We ran r2SCAN on Y4LaAl5 (#123) (in the unit cell of Y4ScAl5) and found that its density of states within about 0.2 eV of the Fermi energy is 0.307 states/eV per atom.